First-principles data

| formula | space group | system | theory | remark | electron band mass [m_e] |
|---|---|---|---|---|---|
| In2GaP3 | I-4m2 | -3% biaxial strain in the (110) plane | WC | - | 0.08 |
| ordered MoSe<sub>0.25</sub>Te<sub>1.75</sub> | P3m1, trigonal | - | rev-vdW-DF2 | doubtful | 0.83 |
| Cu2ZnSiTe4 | I-42m | - | PBEsol+U | - | 0.18 |
| SnSiO4 | P-6m2 | - | RPBE | - | 0.57 |
| ordered W<sub>0.75</sub>Mo<sub>0.25</sub>SSe | Pm, monoclinic | +1.5% uniaxial strain along [010], other dimensions held | GFN1-xTB (tight binding) | doubtful | 0.95 |
| K<sub>3</sub>BiSbCl<sub>9</sub> | P3m1, trigonal | - | DFT (PBE) | - | 0.94 |
| ordered Mo<sub>0.5</sub>W<sub>0.5</sub>SSe | P-6m2, hexagonal | +1.5% biaxial strain in the (0001) plane | GFN1-xTB (tight binding) | - | 0.55 |
| ordered Zr<sub>0.75</sub>Ti<sub>0.25</sub>S<sub>2</sub> | Amm2, orthorhombic | - | DFT (PBE) | - | 0.21 |
| ordered Mg<sub>0.5</sub>Hg<sub>0.5</sub>Se<sub>0.25</sub>Te<sub>0.75</sub> | Fmm2, orthorhombic | - | r2SCAN meta-GGA | - | 0.10 |
| La<sub>3</sub>Y<sub>3</sub>TaNbO<sub>14</sub> | P1, triclinic | +1.6% biaxial strain in the (001) plane, other dimensions held | DFT (PBEsol) | doubtful | 1.70 |
| ordered Sn<sub>1.5</sub>Ge<sub>0.5</sub>SiN<sub>4</sub> | Pm, monoclinic | +2% uniaxial strain along [001], other dimensions held | DFT (PBE) | - | 0.22 |
| norsethite BaMgC<sub>2</sub>O<sub>6</sub> | R-3m, rhombohedral | +2.25% biaxial strain in the (10-10) plane | PBE+D3 | - | 0.98 |